Simulation summary

CoGaMn [P3m1] by r²SCAN => volume 12.3 Å³/atom
Ir2Si [Pnma] by PBEsol => net magnetic moment 0.00 μB/atom
double perovskite La2O6TiZn by PBEsol => formation energy -3.06 eV/atom
Tm4B3C4 [P-1], (11-1) surface by r²SCAN => work function 3.08 eV
B6CdHfO18Sr6 [R-3] by r2SCANh, of the electrons alone, at long wavelengths => birefringence 0.032, refractive index 1.740
Hf4C3O [Cmmm], (201) surface by r²SCAN => work function 2.84 eV
N2Sc2Zr [Immm] by r²SCAN => phonon-limited resistivity at 300 K along the best direction in r2SCAN, with any correction for spin-orbit coupling 19.58 μΩ cm
CaP [P-62m] by r²SCAN => net magnetic moment 0.00 μB/atom
CaGe2Zn [P-3m1] by r²SCAN => formation energy -0.37 eV/atom
CNd2O5 [Cmcm] by HSE06 => formation energy -2.86 eV/atom
CaMn2SnO6 [P21] by r2SCAN+U => shear modulus 91 GPa, Young's modulus 235 GPa
InSn2S4 [R-3m] by r²SCAN => volume 23.9 Å³/atom
V2O5 [Pnma] by BSE on r2SCAN => linear dichroism of the O K edge 2.40 Mb, depth of the O K edge's first peak under the conduction band by the Bethe-Salpeter equation 1.2 eV
MgCdTe2 [P-4m2] by Boltzmann equation in r2SCAN => share of the lattice thermal conductivity that is tunnelling between modes at 300 K by the Boltzmann equation in r2SCAN 0.70 %, ratio of the best direction's lattice thermal conductivity to the worst's at 300 K by the Boltzmann equation in r2SCAN 1.17, lattice thermal conductivity in r2SCAN at 300 K in the worst direction 5.36 W/(m K), mean width of the phonons, as a share of their frequency, at 300 K by the Boltzmann equation in r2SCAN 1.17 %, mean lattice thermal conductivity at 300 K by the Boltzmann equation in r2SCAN 5.96 W/(m K)
O5Pb2W [P21/c] by r2SCAN+rVV10 => volume 16.8 Å³/atom
half-Heusler AuBiCa, gap: HSE06 by PBEsol, with independent particles => thickness for an optical density of 3 at 193 nm 56 nm, film's refractive index n at 193 nm 0.98, film's extinction coefficient k at 193 nm 2.00